DFT results

Formula & Case & Theory & Remark & Result \\
\hline
fluorinated monoclinic HfO2(001) surface with 7.6 bridging F atoms per nm² & surface Hf atom (bonded to 4 O and 2 F, and to N of the adsorbate; 0.9 Å below the adsorbate-free surface's top heavy atom) beside intact adsorbed SiMe3(NMe2), adsorption density 0.95 nm⁻² & r2SCAN on r2SCAN+rVV10 geometries & one of several forms of this termination; the surface is metastable, as it has a lower form & Bader charge of Hf (ground state) 2.66 e; Bader charge of Hf (with the core hole, counting its charge) 2.79 e \\
the reaction HCOOH* + Cl* → HCOO* + HCl* on Mo(321) precovered with 7.2 Cl per nm² & 1.11 nm² cell & rev-vdW-DF2 & not checked against measurements; the layer rearranges into a higher form than its reference, and a lower one may exist & reaction energy (each species adsorbed separately) 1.23 eV \\
interphase-boundary diffusion of Zn along the coincidence-matched Cu(111)/Ru(0001) interface & 13:12 interface supercell, azimuthal rotation 16.1°, misfit strain of -2.7% and -2.7% taken up by Ru & r²SCAN & this method missed its lab check; an idealized interface & segregation energy from its most stable site in bulk Cu (negative if bound) -0.13 eV \\
gas-phase dissociative ionization e⁻ + WCl5(OtBu) → WCl4(OtBu)⁺ + Cl + 2 e⁻ & - & ωB97M-V//ωB97X-D3(BJ) & not checked against measurements & thermochemical threshold energy at 0 K 10.04 eV \\